DFT results

1. Zn2SnO4 in P4122, interstitial Si: r2SCAN (remark: the guest may have taken a host atom's site) Bader charge of the Si atom (defect charge +4) 3.30 e
2. θ-Al2O3, Mg_Al-H_i associate, charge -1, spin 1/2, on the Al site with 6 O at a mean 1.93 Å, about C1 symmetry, nucleus: O with 3 Al at 1.77 to 1.87 Å, 2.26 Å from the atom with the most spin: HSE06 (remark: this charge is never the stable one) principal ¹⁷O hyperfine value (smallest in size) -27.9 MHz, principal ¹⁷O hyperfine value (middle in size) -27.9 MHz, principal ¹⁷O hyperfine value (largest in size) -44.6 MHz, core-polarization part of the isotropic ¹⁷O hyperfine coupling 3.77 MHz
3. amorphous In-Ga-Zn oxide (In:Ga:Zn = 3:2:1), O atom (of a hydroxyl; neighbours Ga at 1.99 Å (which has 5 O), In at 2.25 Å (6 O), In at 2.28 Å (6 O); H at 1.008 Å; 1.01 Å from the defect) at interstitial H (charge +1; as a hydroxyl; nearest metals In at 2.6 Å, In at 2.6 Å, Ga at 2.6 Å, Ga at 2.7 Å and In at 3.0 Å): HSE06 ΔSCF on r²SCAN geometries (remark: a learned potential made the glass; without the cell's charged background, about 0.2 eV higher per unit of positive charge) core-level O 1s binding-energy shift (relative to its element's mean in the defect-free film) 1.38 eV
4. amorphous indium-gallium oxide (1:5 In:Ga), O atom (bonded to 4 Ga at 1.89 to 2.27 Å), quenched sample no. 5, free of defects: LAK on r²SCAN geometries (remark: such values missed their lab check; a learned potential made the glass; the sign means little, as η is near 1) quadrupole coupling C_Q of ¹⁷O 3.34 MHz
5. O dangling bond with a single Si back neighbor near the interface of an amorphous SiO2 film on monolayer MoS2, 1.1 Å into the a-SiO2 from interface 1: HISS (remark: one site in one model; includes a wider rearrangement of the stack; the defect moves or rebonds away from this site; the same calculation in HSE06 missed its lab check) transition level above valence band of monolayer MoS2 (+1/-1) 0.21 eV
6. a Si vacancy near the interface of SiO2 on relaxed Si0.5Ge0.5(001), 8.9 Å into the Si0.5Ge0.5 from interface 2, at a site bonded to 2 Ge + 2 Si: HSE06 (remark: one site in one model; one charge is only metastable; this method missed its lab check) vertical level above valence band of Si0.5Ge0.5 (charge +1 to 0) 0.08 eV, relaxation energy after the vertical transition (charge +1 to 0) 0.13 eV, vertical level above valence band of Si0.5Ge0.5 (charge 0 to +1) -0.17 eV, relaxation energy after the vertical transition (charge 0 to +1) 0.12 eV, mass-weighted displacement ΔQ between the charge states (+1/0) 2.3 amu^½ Å
7. a bilayer of GaSe-type Ga2SSe (S-Ga-Ga-Se from the bottom) in AbbA CbbC stacking, sites lettered from the bottom, anions in capitals: r²SCAN+rVV10 (remark: not checked against measurements) energy relative to AbbA BaaB stacking 2.68 meV per unit cell, electrostatic potential step (vacuum above minus below) 426.0 mV, electron transfer from the lower layer to the upper 0.31 ×10¹² cm⁻²
8. ZB InP, Cr_In defect, most stable configuration of each charge state: r2SCAN lowest principal value of the elastic dipole (positive if it expands the crystal) (charge -1, Fermi level at the valence band top) -6.9 eV, middle principal value of the elastic dipole (positive if it expands the crystal) (charge -1, Fermi level at the valence band top) -2.7 eV, highest principal value of the elastic dipole (positive if it expands the crystal) (charge -1, Fermi level at the valence band top) -2.7 eV